clean Cu2O(111) slab, C atom (bonded to 3 H and C; one of 2 alike) of intact adsorbed Ru(EtCp)2, coverage 0.81 per nm² by r²SCAN+rVV10 (remark: another termination may be more stable; the surface is metastable, as it has a lower form) → d(C–H) 1.09 Å, r(C-C) 1.52 Å, height above the topmost non-hydrogen atom of the adsorbate-free surface 2.4 Å
bare InP(110), C atom (in C2H5Zn; bonded to 2 H, C and Zn) of the adsorbed product of the step ZnEt2 → ZnEt* + Et*, coverage 0.68 per nm² by r²SCAN+rVV10 (remark: the product may have lower forms) → d(C–H) 1.10 Å, r(C-C) 1.53 Å, d(C–Zn) 1.94 Å, height above the topmost non-hydrogen atom of the adsorbate-free surface 2.2 Å
clean GaN(10-10) slab, C atom (in CHO2; bonded to H and 2 O) of reacted HCOOH (split into CHO2 (on Ga) and H (on N)), coverage 1.01 per nm² by r²SCAN+rVV10 (remark: other products may be lower) → d(C–H) 1.10 Å, distance from C to its nearest bonded O neighbour 1.25 Å, C-O bond length (max) 1.27 Å, height above the topmost non-hydrogen atom of the adsorbate-free surface 2.3 Å
bare Cu(111), C atom (in a molecule with no bond to the surface; bonded to H, N and C; one of 2 alike) of intact adsorbed pyrrole, coverage 1.14 per nm² by r²SCAN+rVV10 → d(C–H) 1.08 Å, d(C–N) 1.37 Å, r(C-C) 1.38 Å, height above the topmost non-hydrogen atom of the adsorbate-free surface 2.7 Å
hydroxylated α-cristobalite SiO2(101) (single silanols, 4.9 OH/nm²), C atom (in C9H17N2O3Ti; bonded to H, 2 C and Ti) of the adsorbed product of the step O-Ti(C5H5)(NMe2)2* + O3 → O-Ti(NMe2)2(C5H5O3)* (earlier: TiCp(NMe2)3 binds at O-H and loses NMe2 as HNMe2), coverage 0.61 per nm² by r²SCAN+rVV10 (remark: the product may have lower forms) → d(C–H) 1.10 Å, minimum C–C bond length 1.47 Å, C-C bond length (max) 1.53 Å, d(C–Ti) 2.16 Å, height above the topmost non-hydrogen atom of the adsorbate-free surface 2.6 Å
bare (110)-oriented molybdenum surface, C atom (bonded to 2 H, N and C; one of 2 alike) of intact adsorbed HNEt2, coverage 0.89 per nm² by r²SCAN+rVV10 → d(C–H) 1.10 Å, d(C–N) 1.49 Å, r(C-C) 1.51 Å, height above the topmost non-hydrogen atom of the adsorbate-free surface 3.2 Å
Ru(0001) surface with a 1/4 ML p(2×2) oxygen adlayer in hcp hollow sites, C atom (bonded to 3 H and C; 2.8 Å above the adsorbate-free surface's top heavy atom; one of 2 alike) of intact adsorbed Mo(NtBu)2(NMe2)2, coverage 0.57 per nm² by r²SCAN+rVV10 → d(C–H) 1.09 Å, r(C-C) 1.53 Å
clean TiN(100) slab, C atom (in C4H10O3P; bonded to 2 H, C and P) of reacted BuPO3H2 (split into C4H10O3P (on Ti) and H (on Ti)), coverage 0.56 per nm² by r²SCAN+rVV10 (remark: other products may be lower) → d(C–H) 1.09 Å, r(C-C) 1.53 Å, d(C–P) 1.80 Å, height above the topmost non-hydrogen atom of the adsorbate-free surface 4.4 Å
clean Si(100)-p(2×2) surface with asymmetric dimers, C atom (bonded to 3 H and C; one of 4 alike) of intact adsorbed Zr(NEtMe)4, coverage 0.42 per nm² by r²SCAN+rVV10 (remark: partly dissociated, with a bond stretched by over 18%) → d(C–H) 1.09 Å, r(C-C) 1.53 Å, height above the topmost non-hydrogen atom of the adsorbate-free surface 4.6 Å
β-Si3N4(0001) with 6.0 NH2 and 6.0 NH per nm², C atom (in C12H29N3Ta; bonded to 3 H and C; one of 7 alike) of the adsorbed product of the step N-H* + Ta(NtBu)(NEt2)3 → N-Ta(NtBu)(NEt2)2* + HNEt2, coverage 0.67 per nm² by r²SCAN+rVV10 (remark: the product may have lower forms) → d(C–H) 1.09 Å, r(C-C) 1.52 Å, height above the topmost non-hydrogen atom of the adsorbate-free surface 2.8 Å
bare (111)-oriented palladium surface, C atom (bonded to H and 2 C, and to Pd of the surface; one of 5 alike) of intact adsorbed aniline, coverage 0.95 per nm² by r²SCAN+rVV10 → d(C–H) 1.09 Å, minimum C–C bond length 1.43 Å, C-C bond length (max) 1.45 Å, interatomic distance of the C-Pd bond (adsorbate to substrate) 2.18 Å, height above the topmost non-hydrogen atom of the adsorbate-free surface 2.1 Å
hydroxylated rutile SnO2(110) with surface densities of 4.7 terminal and 4.7 bridging OH per nm², C atom (in CH4InO; bonded to 3 H and In) of the adsorbed product of the step O-InMe2* + H2O → O-InMe(OH)* + CH4 (earlier: InMe3 binds at O-H and loses Me as CH4), coverage 0.78 per nm² by r²SCAN+rVV10 (remark: the product may have lower forms) → d(C–H) 1.09 Å, d(C–In) 2.13 Å, height above the topmost non-hydrogen atom of the adsorbate-free surface 2.6 Å